First-principles data

When BaCo4La8 [I4/m] is calculated with r2SCAN meta-GGA, the quadrupole coupling size (Co) is 33.0 MHz and the highest NQR line (Co) is 7.06 MHz.

We ran r2SCAN+U on MnScPaO6 [P312] and found that its quadrupole coupling size (Sc) is 11.6 MHz, its highest NQR line (Sc) is 2.49 MHz, its field gradient Vzz (O) is 6.97 ×10²¹ V/m², its field gradient's asymmetry (O) is 0.39, its quadrupole coupling size (O) is 4.31 MHz and its highest NQR line (O) is 1.26 MHz.